Calculated properties

Calculations on tetragonal scandium telluride Sc₈Te (space group I4/mmm) with DFT-r2SCAN yield a log moment slope with log volume of 0.87 and a hydrostatic bulk modulus of 57.7 GPa.